When Sr₂Ti₆O₁₁N₂ [Cm] is calculated with r²SCAN shifted to the HSE06 gap, the onset of direct absorption at 1 per μm is 3.79 eV, the theoretical onset above band gap is 0.62 eV, the onset of direct absorption at 10 per μm is 3.92 eV, the direct absorption at 589 nm is 0.00 per μm and the efficiency of an ideal solar cell 0.5 μm thick by direct absorption is 0.5 %. When W2AlSi3 [P4mm] is calculated with r2SCAN, the mean Bader basin volume (W) is 18.0 Å³, the mean Bader basin volume (Al) is 5.6 Å³ and the mean Bader basin volume (Si) is 13.8 Å³. We ran r²SCAN+U on YBi₂FeO₆ [R3] and found that its shear modulus is 26.3 GPa, its Young's modulus is 71.2 GPa, its Poisson ratio is 0.35, its density is 7.68 g/cm³, its hydrostatic bulk modulus is 74.4 GPa and its universal anisotropy index is 4.0. When Ba₂NdAlO₅ [P2₁] is calculated with r2SCAN, the elastic constant (C46) is -6.8 GPa. When CaLaON [R3m] is calculated with r²SCAN shifted to the HSE06 gap, the refractive index at long wavelengths is 2.27, the electronic permittivity is 5.15, the refractive index at 589 nm is 2.39, the birefringence at long wavelengths is 0.107, the birefringence at 589 nm is 0.135 and the Abbe number is 12. When Ba₃Ga₂(HPO₃)₆ [R3̄] is calculated with r2SCAN, the formation energy is -2.19 eV per atom. When Ti2(PO4)3 [R-3c] is calculated with r2SCAN, the shear modulus is 44.3 GPa, the Young's modulus is 115 GPa, the Poisson ratio is 0.30, the density is 2.72 g/cm³, the hydrostatic bulk modulus is 79.4 GPa and the universal anisotropy index is 1.6. We ran r2SCAN on La3MgRh8 [R3m] and found that its nearest neighbours (Rh–Rh) is 2.64 Å, its nearest neighbours (La–Rh) is 3.04 Å and its nearest neighbours (Mg–Rh) is 3.05 Å. When SrCoB [P4/nmm] is calculated with r²SCAN+rVV10, the states at the Fermi level per eV per atom of its element (Sr 4d) is 0.28, the states at the Fermi level per eV per atom of its element (Co 3d) is 0.21 and the states at the Fermi level per eV per atom of its element (B 2p) is 0.097. We ran r2SCAN on NdZnTl [P6₃/mmc] and found that its reflectance (450 nm) is 46 %, its reflectance (550 nm) is 46 %, its reflectance (633 nm) is 50 % and its reflectance (650 nm) is 51 %. We ran r²SCAN+rVV10 on TlSr5I5 [C2/m] and found that its mean Bader charge (Tl) is -2.73 e, its mean Bader charge (Sr) is 1.42 e and its mean Bader charge (I) is -0.88 e. When La₁₂Ni₆Te [Im3̄] is calculated with r2SCAN, the theoretical band gap with spin-orbit coupling is 0.00 eV. When SrGa₂Te₄ [Cccm] is calculated with r²SCAN+rVV10, the bulk over shear modulus is 1.58, the longitudinal sound speed is 3.13 km/s, the transverse sound speed is 1.83 km/s, the mean sound speed is 2.03 km/s, the Debye temperature is 189 K and the minimum lattice thermal conductivity is 0.37 W/(m K). When PtTe₂S₆ [C2/m] is calculated with r²SCAN+rVV10, the energy above hull is 68 meV/atom, the cohesive energy is 3.37 eV/atom, the density is 4.96 g/cm³ and the formation energy with spin-orbit coupling is -0.073 eV/atom. We ran r2SCAN on MoRh [P4/mmm] and found that its nearest neighbours (Mo–Mo) is 2.73 Å and its nearest neighbours (Rh–Rh) is 2.73 Å. When SrY₃Ru [P6₃/mmc] is calculated with r2SCAN, the net magnetic moment is 0.18 μB per atom.